Calculated properties

| crystal | space group | case | experiment | functional | remark | result |
|---|---|---|---|---|---|---|
| ordered W$_{0.5}$Mo$_{0.5}$ | #65 | - | - | PBE | - | transverse elastic wave velocity in the polycrystal 3.022 km/s; Debye temperature from elastic wave velocities 399.0 K |
| Al$_2$TaTi | #156 | - | - | TPSS | doubtful: the average over energy may be far from the value at the Fermi level itself, and can even change the other way | density of states within about 0.4 eV of the Fermi energy 0.828 states/eV per atom |
| TiTaSi$_2$ | #65 | -3% biaxial strain in the (001) plane, other dimensions held | - | PET-OMat-S (machine-learned potential) | - | minimum optical phonon frequency ω$_{min}$ at the Γ point (imaginary modes negative) -26.22 1/cm |
| ordered Co$_2$Hf$_{0.5}$Zr$_{0.5}$Si$_2$ | #12 | +1% biaxial strain in the (010) plane | - | PBEsol | - | density of states within about 0.2 eV of the Fermi energy 0.505 states/eV per atom; strain energy E$_s$ 2.897 meV atom⁻¹; average of the two in-plane principal stresses (tension taken as positive) 3.531 GPa |
| InAuO$_2$ | #194 | +2.4% uniaxial strain along [11-20] | - | PET-OMat-S (machine-learned potential) | - | volume 15.6 Å³/atom |
| NiPtRu$_3$Si$_5$ | #99 | - | - | optB86b-vdW | doubtful | density of states within about 0.2 eV of the Fermi energy 0.266 states/eV per atom |
| MoCaPb$_2$O$_6$ | #225 | - | - | WC | - | calculated energy gap 1.74 eV |
| NiGeS$_2$ | #164 | - | - | PBEsol | - | formation enthalpy -0.24 eV atom⁻¹ |
| SiZrO4 | P-4m2 | at 3 GPa | SiZrO4 (phase not stated) at ambient pressure: band gap 6.5 eV (approximate) | PBE0@PBE | - | calculated energy gap 4.60 eV |
| Ni$_3$IrSi$_4$ | #6 | -1.5% biaxial strain in the (010) plane | - | rSCAN | - | density of states within about 0.2 eV of the Fermi energy 0.259 states/eV per atom |
| Sn$_3$PbO$_4$ | #8 | - | - | GLLB-SC | - | hole effective mass m$_h$* harmonically averaged over directions 1.885 mₑ |
| SnMgO$_3$ | #99 | - | - | PBE+D3(BJ) | - | conduction-band effective mass 0.21 mₑ |